According to LDA, wurtzite-type GaN with beryllium substituted on 16.7% and hafnium on 16.7% of the cation sites (0 GPa, Ga32Be8Hf8N48 quasirandom supercell, single configuration) (remark: the same calculation in r2SCAN+rVV10 missed its lab check) has an optical permittivity perpendicular to c of 6.15 and an optical permittivity along c of 6.36.
At the r2SCAN+rVV10 level, Cd-substituted wurtzite ZnO (8.33% cation-site substitution) ((0001) film, +1% biaxial strain, one Zn44Cd4O48 SQS) (remark: this method missed its lab check) shows an optical permittivity perpendicular to c of 4.61 and an optical permittivity along c of 4.60.